DFT results

According to r2SCAN+D4, Au3K3Sb2 (R-3m, No. 166) (remark: doubtful: it includes the strain energy of another functional's geometry) has an E_form of -0.50 eV atom⁻¹. As measured, AlAs (F-43m) has a formation enthalpy of -28 kcal/mol. According to DFT (r2SCAN), WZ aluminum arsenide (remark: doubtful: it includes the strain energy of another functional's geometry) has an E_form of -0.62 eV atom⁻¹.